Simulation summary

| formula | symmetry | system | theory | result |
|---|---|---|---|---|
| HfSiAs | P4/nmm | - | r²SCAN | formation energy -0.75 eV/atom |
| Nb4V2Si5 | Ibam | (251) surface | r²SCAN | γ<sub>surf</sub> 2.38 J/m^2 |
| CaPt4In6 | I-42m | - | the bands' velocities (r²SCAN, with PBEsol's spin-orbit correction) | Drude plasma frequency from r2SCAN, SOC-corrected where applicable 2.35 eV |
| Na3Ag4Sb4 | Immm | - | r²SCAN+rVV10 | mean atomic volume 24.0 Å³ per atom |
| ZrPd<sub>2</sub> | I4/mmm, No. 139 | - | r²SCAN | formation energy -0.79 eV/atom |
| orthorhombic GdAlO<sub>3</sub> | - | - | Boltzmann equation in r²SCAN | fractional contribution of intermode tunnelling to κ<sub>ph</sub> at T = 300 K from the phonon Boltzmann equation in r2SCAN 7.00 %; mean fractional phonon linewidth ⟨Γ/ω⟩ at T = 300 K from r²SCAN 1.8 % |
| KSc<sub>3</sub>Se<sub>4</sub> | R-3m, No. 166 | - | r²SCAN | mean atomic volume 23.1 Å³ per atom |
| GaSiO3 | P-31m | - | the Bethe-Salpeter equation for an X-ray absorption spectrum (on r²SCAN's bands) | BSE absorption cross-section at the first O K-edge peak 0.98 Mb |